{"formula": "YScCSe", "sg": "No. 164", "xc": "DFT (r2SCAN)", "closest Sc–C contact distance [Å]": 2.41, "closest Y–C contact distance [Å]": 2.50, "closest Sc–Se contact distance [Å]": 2.78}